Calculated properties

Crystal; Space group; System; Functional; Remark; Result
zirconium niobium nitride ZrNb₃N₄; P6̄m2; (112̄0) surface, thickness t = 4.5 Å; DFT-r2SCAN; -; work function 3.87 eV
W-Pt-Pd compound W₂Pt₃Pd; Pmm2; (1 1 0) surface, thickness t = 9.0 Å; mBEEF; -; work function 5.41 eV
C₄SiTaZr₂; P3m1; -; BEEF-vdW; doubtful: it includes the strain energy of another functional's geometry; energy of formation -0.08 eV/atom
Ca-Zn compound CaZn; Pm3̄m; (1 0 1) surface, thickness t = 10.2 Å; DFT-r2SCAN; -; "mean distance to the nearest neighbour 3.023 Å; distance between the film's outermost nuclei 7.981 Å; shortest distance between two atoms 3.007 Å"
Sr2GeAsSb; P-1; Ga substituting for Ge, 1 in 6; DFT-r2SCAN; -; density of states within about 0.4 eV of the Fermi level 0.165 states/eV per atom
CdS₃SeZn₃(0 1 0); Cm; thickness t = 3.9 Å; DFT-r2SCAN; -; computed smallest direct gap 3.231 eV
copper platinum antimonide CuPtSb; F4̄3m; neutral Cu monovacancy, supercell size: 24 atoms; DFT-PBEsol; -; density of states within about 0.4 eV of the Fermi level 0.497 states/eV per atom
Co-Cu-Sn compound CoCuSn₂; P6̄m2; neutral Sn monovacancy (next to 6 Co), supercell size: 32 atoms; r²SCAN+rVV10; -; density of states within about 0.4 eV of the Fermi level 0.671 states/eV per atom
SrMgAu5; I-4m2; (100) surface, 10.7 Å film; DFT-r2SCAN; -; surface energy 0.98 J/m2
S₂TeZn₃; Cc; As on the S site (site 1 of 2), 1 in every 12 substituted; SOGGA; doubtful: the moment doesn't fit the electron count, so bands are partly filled on this k-mesh; "net spin moment of the cell 0.797 μB; largest spin moment on one atom 0.124 μB"
cadmium zinc telluride CdZn₂Te₃; Cc; Cu on the Cd site, 1 in every 6 substituted; DFT-r2SCAN; -; "lattice constant a 7.629 Å; lattice constant b 13.19 Å; lattice constant c 7.607 Å; mean distance from the doped site to its 4 nearest neighbours 2.598 Å; change in volume per atom -1.927 %"
Cs2BaCd2Se4; C2/m; S substituting for Se (3-fold site), 1 in 12; MS1; doubtful: it includes the strain energy of another functional's geometry; substitution energy 0.06 eV
Y2PtSi; Amm2; neutral Pt vacancy, 24-atom cell, from the pure elements; AM05; doubtful: it includes the strain energy of another functional's geometry; defect formation energy 2.75 eV
beta-CNb₂(101̄0); -; thickness t = 10.9 Å; DFT-HSE06; -; work function 3.48 eV
V-Pt-Zn compound VPt₁₄Zn; P4/mmm; -; HISS; -; density of states within about 0.4 eV of the Fermi level 0.686 states/eV per atom
AsLa₂Sb; P6₃/mmc; neutral La monovacancy, supercell size: 32 atoms; DFT-r2SCAN; -; density of states within about 0.4 eV of the Fermi level 0.406 states/eV per atom
HfTaNi6; P-6m2; neutral Ni vacancy (site 2 of 2), 24-atom cell; vdW-DF-cx; -; density of states within about 0.4 eV of the Fermi level 0.512 states/eV per atom
CdPb₃SeTe₃; Pmmm; neutral antisite Pb on the Te sublattice (site 1 of 2), supercell size: 32 atoms; mBEEF; doubtful: the moment doesn't fit the electron count, so bands are partly filled on this k-mesh; "net spin moment of the cell 0.829 μB; largest spin moment on one atom 0.122 μB"
K3In2Br5; I4/mmm; (110) surface, 13.0 Å film; DFT-HSE06; -; computed band gap 3.20 eV
calcium magnesium germanide CaMgGe; P4/nmm; As on the Ge site, 1 in every 8 substituted; DFT-HSE06; doubtful: it includes the strain energy of another functional's geometry; substitution energy -0.61 eV
tin arsenide SnAs; P6₃/mmc; (101̄0) surface, thickness t = 10.3 Å; PBEsol+D3(BJ); -; work function 4.72 eV
α-N₂SZr₂(112̄0); -; thickness t = 3.6 Å; DFT-r2SCAN; -; ionization energy 4.84 eV
TiCu2; -; (10-10) film, about 7 Å thick, with Ag for the outermost Cu; DFT-PBEsol; -; "mean distance to the nearest neighbour 2.491 Å; height between the outermost atoms 6.543 Å; distance from a replaced site to the nearest atom of the rest of the film 2.640 Å"
beryllium zinc oxide Be₃ZnO₄; I4̄2m; (1 0 0) surface, thickness t = 4.0 Å; DFT-HSE06; doubtful: the cells may differ in a second way, such as a distortion that only some of them made, so their differences needn't come from the stated change; ionization energy 7.32 eV
CdCu₂Se₄Si; I4̄2m; S on the Se site, 1 in every 16 substituted; DFT-r2SCAN; -; "lattice constant a 5.723 Å; lattice constant c 10.85 Å; mean distance from the doped site to its 4 nearest neighbours 2.335 Å; change in volume per atom -0.950 %"
TaV2SnS8; P2/m; -; DFT-r2SCAN; -; "density of states within about 0.4 eV of the Fermi level 0.368 states/eV per atom; spin polarisation near the Fermi level 81.63 %; largest spin moment on one atom 1.623 μB"
BiGaGeSe; P3m1; -; rev-vdW-DF2; doubtful: the gap is so narrow that the bands may be crossed or inverted; computed band gap 0.10 eV
CsNa₂RbSSe; Imm2; -; LC-ωPBE; doubtful: it includes the strain energy of another functional's geometry; energy of mixing from CsRbNa2S2 and CsRbNa2Se2 in the P4mm structure 3.967 meV/atom
La-Au-Ga compound La₂AuGa₇; P4̄m2; Ag on the Au site, 1 in every 4 substituted; DFT-r2SCAN; -; density of states within about 0.4 eV of the Fermi level 0.275 states/eV per atom
GeN₂Sr₆(0 1 0); C2/m; thickness t = 10.5 Å; r²SCAN+SOC; -; density of states within about 0.2 eV of the Fermi level 0.494 states/eV per atom
Mg-Au-Sn compound MgAu₂Sn; Fm3̄m; (1 1 0) surface, thickness t = 7.1 Å; r²SCAN+SOC; doubtful; density of states within about 0.2 eV of the Fermi level 0.310 states/eV per atom
Ni-Ag-In-Bi compound Ni₂Ag₂In₅Bi; P3m1; (112̄0) surface, thickness t = 4.5 Å; DFT-HSE06; -; computed band gap 0.00 eV